DFT results

Formula; Space group; Case; Method; Remark; Result
IrSi; Pnma, no. 62; randomly distributed Si_Ir substitutional defects, defect-to-lattice-site ratio 3.0:100, corresponding to 6% of the iridium positions; PBEsol; a cell changed shape, which a film might not allow; "typical distance from Ir to the nearest Ir 2.79 Å; typical distance from Ir to the nearest Si 2.38 Å; typical distance from Si to the nearest Si 2.70 Å"
Ag; Fm-3m, no. 225; free-standing (100) nanofilm (thickness 1.85 nm), 9 atomic layers thick, [011] transport direction, T = 300 K; PBEsol on rescaled r2SCAN geometries; not checked against measurements; "ballistic conductance per width (Fermi level shifted by -0.2 eV) 20.7 G₀/nm; ballistic conductance per width (Fermi level shifted by -0.1 eV) 20.6 G₀/nm; ballistic conductance per width (Fermi level shifted by +0.1 eV) 21.6 G₀/nm; ballistic conductance per width (Fermi level shifted by +0.2 eV) 22.3 G₀/nm"